DFT results

tetragonal FePt4 [I4/m] was studied in r2SCAN meta-GGA, where its density equals 18.71 g cm⁻³, its energy relative to the most stable decomposition products equals 66 meV/atom, its atomization energy per atom equals 5.67 eV/atom and its D(EF) equals 0.99 per eV per atom.
monoclinic K2Ti4O9 [C2/m] was studied in r²SCAN+rVV10, where its density equals 3.50 g cm⁻³, its energy relative to the most stable decomposition products equals 1 meV/atom and its atomization energy per atom equals 6.31 eV/atom.
When Li2SnO3 (C2/c) is measured, the density is 4.98 g/cm³ (β, single crystal, X-ray density, X-ray diffraction). Within r2SCAN meta-GGA, monoclinic Li2SnO3 is found to have a density of 5.03 g cm⁻³, an energy relative to the most stable decomposition products of -45 meV/atom and an atomization energy per atom of 4.55 eV/atom.
As measured, As2Te3 (C2/m) has a density of 6 g/cm³ (300 K). Within rev-vdW-DF2, rhombohedral As2Te3 is found to have a density of 6.26 g cm⁻³ and an energy relative to the most stable decomposition products of -5 meV/atom.
Within r2SCAN meta-GGA, LaTa7O19 [P-6c2] is found to have a density of 8.40 g cm⁻³, an energy relative to the most stable decomposition products of -14 meV/atom and an atomization energy per atom of 7.42 eV/atom.
Fe6Ga2B [P4/mmm] was studied in r2SCAN meta-GGA, where its density equals 7.63 g cm⁻³, its energy relative to the most stable decomposition products equals 146 meV/atom, its atomization energy per atom equals 4.45 eV/atom and its D(EF) equals 0.61 per eV per atom.
Within r2SCAN meta-GGA, monoclinic Al2Te2Se [Cc] is found to have a density of 4.20 g cm⁻³, an energy relative to the most stable decomposition products of 24 meV/atom and an atomization energy per atom of 3.55 eV/atom.
Within r2SCAN meta-GGA, Ta3C2 [R-3m] is found to have a density of 14.81 g cm⁻³, an energy relative to the most stable decomposition products of 3 meV/atom, an atomization energy per atom of 8.53 eV/atom and a D(EF) of 0.24 per eV per atom.
orthorhombic La2(HPO3)3 [Pnma] was studied in r2SCAN meta-GGA, where its density equals 4.00 g cm⁻³, its energy relative to the most stable decomposition products equals 38 meV/atom and its atomization energy per atom equals 5.46 eV/atom.
Within r²SCAN+rVV10, rhombohedral InAsTe3 [R3m] is found to have a density of 6.40 g cm⁻³, an energy relative to the most stable decomposition products of 41 meV/atom and an atomization energy per atom of 2.82 eV/atom.
trigonal BaCd2Sb2 [P-3m1] was studied in r²SCAN+rVV10, where its density equals 6.26 g cm⁻³, its energy relative to the most stable decomposition products equals -59 meV/atom and its atomization energy per atom equals 2.78 eV/atom.
trigonal TiNb3Sn2C2 [P3m1] was studied in r2SCAN meta-GGA, where its density equals 7.79 g cm⁻³, its energy relative to the most stable decomposition products equals 1 meV/atom, its atomization energy per atom equals 6.28 eV/atom and its D(EF) equals 0.44 per eV per atom.
Within r2SCAN meta-GGA, orthorhombic Fe12SiB5 [Immm] is found to have a density of 7.18 g cm⁻³, an energy relative to the most stable decomposition products of 102 meV/atom, an atomization energy per atom of 5.24 eV/atom and a D(EF) of 0.60 per eV per atom.
Within r2SCAN meta-GGA, hexagonal Hf3Os3GeSb2 [P-62m] is found to have a density of 14.71 g cm⁻³, an energy relative to the most stable decomposition products of 191 meV/atom, an atomization energy per atom of 6.20 eV/atom and a D(EF) of 0.41 per eV per atom.
Within r²SCAN+rVV10, cubic PbUF6 [Fm-3m] is found to have a density of 4.69 g cm⁻³, an energy relative to the most stable decomposition products of 146 meV/atom and an atomization energy per atom of 5.17 eV/atom.
Ho4Pd3AgAs4 [Pm] was studied in r2SCAN meta-GGA, where its density equals 9.96 g cm⁻³, its energy relative to the most stable decomposition products equals 105 meV/atom and its D(EF) equals 0.39 per eV per atom.
Measurements on CuCr2O4 (I41/amd) find a density of 5.4 g/cm³ (tetragonal spinel). tetragonal CuCr2O4 [I41/amd] was studied in r2SCAN meta-GGA, where its density equals 5.47 g cm⁻³, its energy relative to the most stable decomposition products equals 8 meV/atom and its atomization energy per atom equals 5.12 eV/atom.
When GaSb (F-43m) is measured, the cohesive energy is 587 kJ/mol (heats of formation). When GaSb (zincblende, F-43m) is measured, the density is 5610 kg/m³ (298 K). Within r²SCAN+rVV10, 2H-GaSb is found to have a density of 5.60 g cm⁻³, an energy relative to the most stable decomposition products of 12 meV/atom and an atomization energy per atom of 3.11 eV/atom.
tetragonal Ca4N2S [I41/amd] was studied in r²SCAN+rVV10, where its density equals 2.58 g cm⁻³, its energy relative to the most stable decomposition products equals 48 meV/atom and its atomization energy per atom equals 4.46 eV/atom.
La2Cu5Ga3 [Pm] was studied in r2SCAN meta-GGA, where its density equals 7.41 g cm⁻³, its energy relative to the most stable decomposition products equals 39 meV/atom, its atomization energy per atom equals 3.96 eV/atom and its D(EF) equals 0.46 per eV per atom.
As measured, Gd2Si2O7 (orthorhombic, type E, Pna21) has a density of 5.47 g/cm³. delta-Gd2Si2O7 [Pnma] was studied in r2SCAN meta-GGA, where its density equals 5.51 g cm⁻³, its energy relative to the most stable decomposition products equals -22 meV/atom and its atomization energy per atom equals 6.83 eV/atom.
Experimentally, KAgSe (P4/nmm) has a density of 4.84 g/cm³ (PbFCl type, X-ray density, X-ray diffraction). Within r²SCAN+rVV10, tetragonal KAgSe [P4/nmm] is found to have a density of 4.92 g cm⁻³ and an atomization energy per atom of 3.06 eV/atom.
Within r2SCAN meta-GGA, CaAsI [P21/m] is found to have a density of 4.43 g cm⁻³, an energy relative to the most stable decomposition products of 27 meV/atom, an atomization energy per atom of 3.42 eV/atom and a D(EF) of 0.09 per eV per atom.
Within r2SCAN meta-GGA, rhombohedral Mg3RuO6 [R-3] is found to have a density of 4.20 g cm⁻³, an energy relative to the most stable decomposition products of 59 meV/atom, an atomization energy per atom of 4.96 eV/atom and a D(EF) of 0.31 per eV per atom.
Within r2SCAN meta-GGA, Ca2Ni3Ga5 [Ibam] is found to have a density of 6.03 g cm⁻³, an energy relative to the most stable decomposition products of 34 meV/atom, an atomization energy per atom of 3.72 eV/atom and a D(EF) of 0.44 per eV per atom.
Within r2SCAN meta-GGA, tetragonal YGa7(BF4)8 [I-42m] is found to have a density of 2.51 g cm⁻³, an energy relative to the most stable decomposition products of 123 meV/atom and an atomization energy per atom of 4.74 eV/atom.
Within r2SCAN meta-GGA, Ca3In2Ge3O12 [Ia-3d] is found to have a density of 5.04 g cm⁻³, an energy relative to the most stable decomposition products of -52 meV/atom and an atomization energy per atom of 5.25 eV/atom.
Ac7Rh5 [Cmcm] was studied in r2SCAN meta-GGA, where its density equals 9.60 g cm⁻³, its energy relative to the most stable decomposition products equals 53 meV/atom, its atomization energy per atom equals 4.94 eV/atom and its D(EF) equals 0.60 per eV per atom.
orthorhombic Mn2Fe3Al3 [Immm] was studied in r2SCAN meta-GGA, where its density equals 5.66 g cm⁻³, its energy relative to the most stable decomposition products equals 63 meV/atom, its atomization energy per atom equals 4.10 eV/atom and its D(EF) equals 0.48 per eV per atom.
orthorhombic RbDyHgTe3 [Cmcm] was studied in r2SCAN meta-GGA, where its density equals 6.38 g cm⁻³ and its energy relative to the most stable decomposition products equals 3 meV/atom.
Within r²SCAN+D4, rhombohedral ThNI [R-3m] is found to have a density of 7.77 g cm⁻³ and an energy relative to the most stable decomposition products of 97 meV/atom.
orthorhombic HfMoO4 [Cmmm] was studied in r²SCAN+rVV10, where its density equals 7.84 g cm⁻³, its energy relative to the most stable decomposition products equals 137 meV/atom and its atomization energy per atom equals 6.89 eV/atom.